{"compound": "AgAu2Al3O6 (silver gold aluminum oxide)", "space_group": "C2/m, monoclinic", "method": "G₀W₀@r2SCAN (with r2SCAN's spin-orbit coupling added)", "theoretical lowest direct G₀W₀ quasiparticle gap including SOC [eV]": 2.38, "theoretical G0W0+SOC direct–fundamental gap difference [eV]": 0.10}